First-principles data

GaInCu$_{2}$Te$_{2}$Se$_{2}$ [C2], (11$\bar{1}$) surface, outermost layer Se, subsurface Ga, from the bulk band edges
functional: DFT-HSE06
electron affinity (EA): 4.44 eV